the reaction CF3C(O)O* → CF3CO* + O* on Rh(211) / RPBE//rev-vdW-DF2 (remark: not checked against measurements) / reaction energy with each species adsorbed separately 0.68 eV
antiparallel-stacked HfSe2 bilayer (interlayer sliding, AbC AcB → AbC BaC), at -2% biaxial strain, sites lettered from the bottom, anions in capitals / optB86b-vdW (remark: the same calculation in r2SCAN+rVV10 missed its lab check; rough, as the gap is nearly or fully closed; sensitive to the choice of valence shells) / domain wall width w_shear (FK model) 4.53 nm
reaction NiCp2* → Ni(cyclo[CCHCHCHCH])(Cp)* + H* on Ni/Si-terminated NiSi(111) precovered with 1.3 (Cp) per nm², 1.54 nm² cell / rev-vdW-DF2 / breaking C-H bond distance at the TS 1.56 Å / ν‡ (magnitude of the imaginary frequency, fixed slab) 816 cm-1 / total net Bader charge of the adsorbed species in the TS geometry -0.80 e / ZPE(TS) − ZPE(reactant state) -0.19 eV
Al2O3/Al0.25Ga0.75N(0001), Al atom (bonded to 4 O at 1.74 to 1.86 Å; 2.3 Å from the defect's centre; 4.1 Å into the amorphous Al2O3 from the interface at the N face (000-1) of Al0.25Ga0.75N) at an O vacancy (charge 0; 3.2 Å into the amorphous Al2O3 from the interface at the N face (000-1) of Al0.25Ga0.75N) in a stack / HSE06 ΔSCF (remark: atoms' shifts narrowly missed their lab check; one small model of the interface; the glass has partly ordered; the frozen core made Al's shifts 12% off in test molecules; includes this model's interface dipole) / Al 2p binding energy shift referenced to the average in the interior of defect-free Al0.25Ga0.75N 1.06 eV
IrTe2 (P-3m1, No. 164), r2SCAN structure / r²SCAN + spin-orbit coupling + Boltzmann transport with a constant relaxation time (remark: the same calculation in r2SCAN missed its lab check on Hall coefficients for a constant mean free path; without dispersion, so weakly bound layers or chains may lie too far apart; the mean Hall coefficient's sign depends on the scattering that is assumed) / ordinary Hall coefficient for B ∥ a and ωcτ ≪ 1 at 295 K (RH < 0 for electrons) -0.021 ×10⁻¹⁰ m³/C / normal Hall coefficient at 295 K in a weak magnetic field parallel to c (negative for n-type conduction) 0.419 ×10⁻¹⁰ m³/C / direction-averaged ordinary low-field Hall coefficient RH at 295 K (negative for electrons) 0.126 ×10⁻¹⁰ m³/C
wurtzite Al0.75Sc0.25N co-doped with Ca (8.33% of cation sites) and Hf (8.33% of cation sites), stress-free, one quasi-random Al28Sc12Hf4Ca4N48 cell / r²SCAN+rVV10 (remark: not checked against measurements) / lattice parameter a 3.332 Å / lattice constant c 5.020 Å
pristine (110) facet of W, ordered monolayer of the thiol C4H10S (R-SH → RS* + ½ H2, R = butyl), 4.72 molecules per nm², 1 per cell / r²SCAN+rVV10 on rev-vdW-DF2 geometries (remark: this kind of calculation missed its lab check; such changes were mostly too negative) / work function difference (coated minus uncoated) -2.11 eV
the gas-phase ion-pair formation e⁻ + MoCp2Me2 → MoCpMe2⁺ + Cp⁻ + e⁻ / B2GP-PLYP-D3(BJ)//ωB97X-D3(BJ) (remark: not checked against measurements; a ground state's spin is unsure) / thermodynamic threshold (T = 0 K) 8.51 eV
self-diffusion in bulk Mo / RPBE (remark: the same calculation in r2SCAN missed its lab check) / formation energy of a Mo vacancy, E_f^vac 2.76 eV / Mo self-interstitial atom formation energy 7.41 eV
vacancy-compensated Sr-doped Pca2₁ HfO2, Sr on 3.12% of cation sites and vacancies on 1.56% of O sites, (111) film at +1% biaxial strain, one quasi-random Hf31SrO63 cell / PBEsol (remark: not checked against measurements) / lattice parameter a 5.262 Å / b lattice parameter 5.044 Å / lattice constant c 5.081 Å
SiO2(101) surface (α-cristobalite) bearing 4.9 OH/nm² as single silanols, reaction O-Zr(C5H5)(NMe2)2* + H2O + H2O → O-Zr(C5H5)(NMe2)(OH)* + HNMe2 + H2O (co-reactant's ligand exchange; following O-H* + ZrCp(NMe2)3 → O-Zr(C5H5)(NMe2)2* + HNMe2; the grafted Zr is bonded to one O of the surface), 1.63 nm² cell / ωB97M-V//r²SCAN+rVV10 (remark: not checked against measurements) / co-adsorption energy of both molecules before reaction, negative if bound -1.22 eV / energy change on going from the separated reactants to the separated products -0.49 eV / E_rxn at the most stable site found (separated products vs. separated reactants) -0.57 eV / energy change from separated reactants to products still adsorbed on the surface -1.53 eV / total desorption energy of the two gaseous products 1.04 eV
hydroxylated monoclinic-phase ZrO2 (-111), bridging OH site density 4.5 per nm², reaction OH* + EtSH → SEt* + H2O (surface group's replacement), 1.33 nm² cell / rev-vdW-DF2//r²SCAN+rVV10 (remark: not checked against measurements; the product isn't quite the equation's) / energy change on going from the separated reactants to the separated products -0.17 eV / energy change from separated reactants to products still adsorbed on the surface -1.14 eV / desorption energy of the gaseous product 0.97 eV
sinoite (Si2N2O), O_N-Vac_N associate, charge -2, atom: Si with 2 O at 1.64 to 1.73 Å, 1 N at 1.93 Å and 2 Si at 2.29 to 2.36 Å, 1.6 Å from the defect / PBEsol ΔSCF on r²SCAN geometries (remark: such values missed their lab check; the frozen core may make Si's shifts 10 to 20% too large) / Si 2p BE shift vs. pristine crystal -2.59 eV
2D SnSe (monolayer, SnS prototype), at +1% biaxial strain, relaxed from a polar start / r²SCAN (remark: not checked against measurements) / lattice constant along the armchair (AC) axis 4.655 Å / a_zigzag 4.200 Å / vertical distance between the topmost and bottommost atoms 2.90 Å / polar metal displacement (armchair direction) 0.478 Å / in-plane dipole moment per unit area (2D polarization) 353 pC/m / metal-ion effective charge averaged over its polar off-centering 4.5 e
vacancy-compensated Ba-doped Pca2₁ Hf0.5Zr0.5O2, Ba on 3.12% of cation sites and vacancies on 1.56% of O sites, (111) film at -1% biaxial strain, one quasi-random Zr16Hf15BaO63 cell / r²SCAN+rVV10 / Q_Bader(Ba), mean 1.53 e / Q_Bader(Hf), mean 2.72 e / Q_Bader(Zr), mean 2.68 e / Q_Bader(O), mean -1.35 e
amorphous oxide of In and Zn in the atomic ratio 1:1, Zn atom (bonded to 4 O at 1.91 to 2.11 Å), defect-free, quenched sample 1 / LAK on r²SCAN geometries (remark: such values missed their lab check; a learned potential made the glass) / C_Q (e²qQ/h) of ⁶⁷Zn 30.2 MHz
isolated neutral Fe–Nb diatomic system, lowest electronic state found, head-on collision, by centre-of-mass energy / scalar-relativistic CCSD(T) (remark: not checked against measurements) / apsis of the collision at 100 eV 0.988 Å / apsis of the collision at 300 eV 0.793 Å / apsis of the collision at 1000 eV 0.594 Å / apsis of the collision at 3000 eV 0.4132 Å
SiC (P63mc, No. 186), primary knock-on silicon atom, 4H polytype, on one of the polytype's inequivalent sites, bonded to 4 C, 192-atom cell at 0 K, kicked along [0 1 -1 0.21], 68° from pointing at a bonded neighbour, on a line that passes 1.7 Å from the Si atom 2.6 Å ahead, one trajectory after a recoil of 24.8 eV / HSE06 on r²SCAN geometries (remark: not checked against measurements) / highest potential energy of any trajectory frame, referenced to the ideal crystal 21.94 eV
F-transfer step from adsorbed PF3 to the Ir(111) surface, PF3* → PF2* + F* / rev-vdW-DF2 (remark: this method missed its lab check) / forward barrier Ea,fwd, referenced to the adsorbed reactant 1.34 eV / ETS − E(gas-phase reactant) -0.62 eV
TaSi2 (P6222, No. 180), vacancy-mediated migration of Co, on Ta's site, paired with a vacancy of Ta / optB86b-vdW on r²SCAN geometries (remark: the same calculation in r2SCAN missed its lab check; an upper bound; a lower path may be missing) / diffusion activation energy at constant vacancy concentration 4.88 eV
missing O atom with 2 H atoms added, near the boundary of monoclinic HfO2(001) on amorphous SiO2, 1.5 Å into the monoclinic HfO2 from interface 1 / r²SCAN (remark: one site in one model; not checked against measurements) / binding energy (positive if bound) relative to 2 free H atoms (Fermi level at the CBM of monoclinic HfO2) 6.46 eV
gaseous BH2(NMe2), name: (dimethylamino)borane / ωB97M-V without VV10//ωB97X-D3(BJ) (remark: not checked against measurements) / mean static electronic polarizability volume α′ 7.65 Å^3
isolated neutral B–Ne diatomic system, lowest electronic state found, spin-unrestricted / scalar-relativistic Hartree-Fock (remark: unlike r2SCAN's) / twice the total spin projection (2S_z) at 0.07 Å 3 / twice the total spin projection (2S_z) at 0.1 Å 3 / twice the total spin projection (2S_z) at 0.125 Å 3
Cu (Fm-3m, No. 225), freestanding (111) thin film (t = 3.1 nm), 15 atomic layers, with 9 N atoms/nm² adsorbed in an ordered layer on the top face, 300 K, current along [10-1], by projection on atomic spheres / r²SCAN (remark: the adsorbed layer is unstable against desorbing as molecules) / fraction of the ballistic conductance carried by the adsorbed N atoms 4.2 % / proportion of the total ballistic conductance G_bal in atomic plane 1, counting from the top 6.9 % / proportion of the total ballistic conductance G_bal in atomic plane 2, counting from the top 5.3 % / proportion of the total ballistic conductance G_bal in atomic plane 3, counting from the top 6.4 % / proportion of the total ballistic conductance G_bal in atomic plane 4, counting from the top 6.4 % / proportion of the total ballistic conductance G_bal in atomic plane 5, counting from the top 6.4 %